DFT results

1. Ti substituting for Ru at the Σ3 (112)[1-10] symmetric tilt grain boundary in CsCl-type RuAl, one solute atom per 0.87 nm²: r²SCAN (remark: not checked against measurements; the host has moments that may be an artifact) Rice-Wang change in the work of separation per solute atom (negative if embrittling) (solute at its most stable site on either fracture surface) -1.39 eV, change in the work of separation per area (solute at its most stable site on either fracture surface) -0.26 J/m², free-surface segregation energy from a substitutional site in bulk RuAl (negative if bound) (solute at its most stable site on either fracture surface) -2.21 eV
2. the reaction PO* → O* + P* on Si-terminated PtSi(011) (axes b < a < c): harmonic transition-state theory on optB88-vdW//rev-vdW-DF2 (remark: the same calculation in rev-vdW-DF2 missed its lab check on barriers) log10 of the forward rate constant in s⁻¹ (200 °C) 2.7, log10 of the forward rate constant in s⁻¹ (300 °C) 4.6, log10 of the forward rate constant in s⁻¹ (400 °C) 5.9